We ran HSE06 on r2SCAN geometries on the metal with the most spin at an O vacancy holding one H (charge 0; with one electron trapped on metals) in InGaZnO₄ (amorphous, low density, 4.75 g/cm³) (remark: not checked against measurements; a learned potential made the glass; this method's Ga and In couplings were 30 to 70% too small in two measured radicals; the isotropic part lacks core polarization; such forms are almost never the stable ones; some sites may ionize in a larger cell) and found that its isotropic ¹¹⁵In hyperfine coupling (mean over 9 sites where that is In) is 6281 MHz, its A_iso(¹¹⁵In) (min. of 9 sites where that metal is In) is 4700 MHz, its maximum ¹¹⁵In a_iso across the 9 sites where that metal is indium is 8192 MHz, its scatter (1σ) of the isotropic ¹¹⁵In hyperfine coupling (over 9 sites where that is In) is 1247 MHz, its isotropic ¹¹⁵In hyperfine coupling (mean over the 4 sites where it's bonded to 3 O) is 6800 MHz and its isotropic ¹¹⁵In hyperfine coupling (mean over the 3 sites where it's bonded to 4 O) is 5949 MHz.

We ran HSE06 on r2SCAN geometries on an In atom (neighbours O at 2.02, 2.06, 2.07 and 2.09 Å; nearest metal In at 3.19 Å; 2.45 Å from the defect) at an O vacancy (charge +1; the missing O was bonded to 2 In and 2 Ga; nearest metals Ga at 1.8 Å, Ga at 2.1 Å, In at 2.2 Å, In at 2.5 Å and Zn at 3.3 Å) in a-InGaZnO (In:Ga:Zn = 2:3:1) (remark: not checked against measurements; a learned potential made the glass; this method's Ga and In couplings were 30 to 70% too small in two measured radicals; the isotropic part lacks core polarization; this form is never the stable one in HSE06) and found that its ¹¹⁵In isotropic hyperfine coupling constant is 185 MHz, its ¹¹⁵In hyperfine coupling tensor principal component (smallest in magnitude) is 173 MHz, its middle eigenvalue of the In-115 hyperfine matrix (ordered by magnitude) is 175 MHz and its largest-magnitude principal value of the ¹¹⁵In hyperfine tensor is 207 MHz.

We ran LAK on r2SCAN geometries on an In atom (neighbours O at 2.09, 2.09, 2.10, 2.14 and 2.34 Å; nearest metal Zn at 2.90 Å; 2.5 Å from the defect) at an O vacancy (charge +1; the missing O was bonded to 2 In and 2 Zn; nearest metals In at 2.0 Å, Zn at 2.0 Å, In at 2.5 Å, Zn at 2.7 Å and Zn at 3.1 Å) in a-InGaZnO (In:Ga:Zn = 5:1:6) (remark: not checked against measurements; a learned potential made the glass; it may ionize in a larger cell; the isotropic part lacks core polarization; this form is never the stable one in HSE06) and found that its ¹¹⁵In isotropic hyperfine coupling constant is 407 MHz, its ¹¹⁵In hyperfine coupling tensor principal component (smallest in magnitude) is 391 MHz, its middle eigenvalue of the In-115 hyperfine matrix (ordered by magnitude) is 393 MHz and its largest-magnitude principal value of the ¹¹⁵In hyperfine tensor is 436 MHz.

When an In atom (neighbours O at 2.10, 2.10, 2.23, 2.24, 2.40 and 2.44 Å; nearest metal Ga at 3.07 Å; 3.75 Å from the defect) at an O vacancy (charge +1; the missing O was bonded to 1 In and 3 Ga; nearest metals Ga at 1.6 Å, Ga at 1.8 Å, Ga at 2.3 Å, In at 2.4 Å and Ga at 3.2 Å) in a-InGaZnO (In:Ga:Zn = 1:3:2) is calculated with LAK on r2SCAN geometries (remark: not checked against measurements; a learned potential made the glass; the isotropic part lacks core polarization; this form is never the stable one in HSE06), the ¹¹⁵In isotropic hyperfine coupling constant is 41.7 MHz, the ¹¹⁵In hyperfine coupling tensor principal component (smallest in magnitude) is 40.9 MHz, the middle eigenvalue of the In-115 hyperfine matrix (ordered by magnitude) is 41.0 MHz and the largest-magnitude principal value of the ¹¹⁵In hyperfine tensor is 43.0 MHz.

We ran LAK on r2SCAN geometries on the metal with the most spin at an O vacancy (charge +1) in a-InGaZnO (In:Ga:Zn = 2:1:3) (remark: not checked against measurements; a learned potential made the glass; the isotropic part lacks core polarization; such forms are almost never the stable ones; some sites may ionize in a larger cell; some sites aren't minima in HSE06) and found that its isotropic ¹¹⁵In hyperfine coupling (mean over 10 sites where that is In) is 3433 MHz, its A_iso(¹¹⁵In) (min. of 10 sites where that metal is In) is 2058 MHz, its maximum ¹¹⁵In a_iso across the 10 sites where that metal is indium is 4999 MHz and its scatter (1σ) of the isotropic ¹¹⁵In hyperfine coupling (over 10 sites where that is In) is 961 MHz.

We ran r2SCAN meta-GGA on an In atom (neighbours O at 2.03, 2.08, 2.09 and 2.54 Å; nearest metal Ga at 3.05 Å; 1.94 Å from the defect) with the most spin in its sphere at an O vacancy (charge +1; the missing O was bonded to 2 In and 2 Zn; nearest metals In at 1.9 Å, Zn at 2.2 Å, In at 2.3 Å, Zn at 2.6 Å and In at 3.4 Å) in a-InGaZnO (In:Ga:Zn = 4:2:3) (remark: not checked against measurements; a learned potential made the glass; this method's Ga and In couplings were 30 to 70% too small in two measured radicals; the isotropic part lacks core polarization; this form is never the stable one in HSE06) and found that its ¹¹⁵In isotropic hyperfine coupling constant is 2462 MHz, its ¹¹⁵In hyperfine coupling tensor principal component (smallest in magnitude) is 2385 MHz, its middle eigenvalue of the In-115 hyperfine matrix (ordered by magnitude) is 2388 MHz and its largest-magnitude principal value of the ¹¹⁵In hyperfine tensor is 2614 MHz.

We ran LAK on r2SCAN geometries on an In atom (neighbours O at 2.09, 2.10, 2.16, 2.17 and 2.18 Å; H at 2.03 Å; nearest metal Zn at 2.99 Å; 2.03 Å from the defect) at an O vacancy holding two H (charge +1; as two H on metals; the missing O was bonded to 2 In and 2 Zn; nearest metals Zn at 1.8 Å, Zn at 2.4 Å, In at 2.5 Å, In at 2.6 Å and Zn at 2.7 Å) in amorphous In-Zn oxide (In:Zn = 1:3) (remark: a learned potential made the glass; the structure isn't a minimum in HSE06; the isotropic part lacks core polarization; this form is never the stable one in HSE06) and found that its ¹¹⁵In isotropic hyperfine coupling constant is -73.0 MHz, its ¹¹⁵In hyperfine coupling tensor principal component (smallest in magnitude) is -36.0 MHz, its middle eigenvalue of the In-115 hyperfine matrix (ordered by magnitude) is -90.0 MHz and its largest-magnitude principal value of the ¹¹⁵In hyperfine tensor is -93.0 MHz.

We ran r2SCAN meta-GGA on an In atom (neighbours O at 2.07, 2.09, 2.18, 2.21 and 2.28 Å; nearest metal Zn at 3.08 Å; 5.03 Å from the defect) at an O vacancy (charge +1; the missing O was bonded to 3 In and 2 Zn; nearest metals Zn at 1.8 Å, In at 2.2 Å, In at 2.4 Å, Zn at 2.5 Å and In at 2.7 Å) in a-InZnO (In:Zn = 1:2) (remark: not checked against measurements; a learned potential made the glass; it may ionize in a larger cell; this method's Ga and In couplings were 30 to 70% too small in two measured radicals; the isotropic part lacks core polarization; this form is never the stable one in HSE06) and found that its ¹¹⁵In isotropic hyperfine coupling constant is 44.9 MHz, its ¹¹⁵In hyperfine coupling tensor principal component (smallest in magnitude) is 44.4 MHz, its middle eigenvalue of the In-115 hyperfine matrix (ordered by magnitude) is 44.6 MHz and its largest-magnitude principal value of the ¹¹⁵In hyperfine tensor is 45.8 MHz.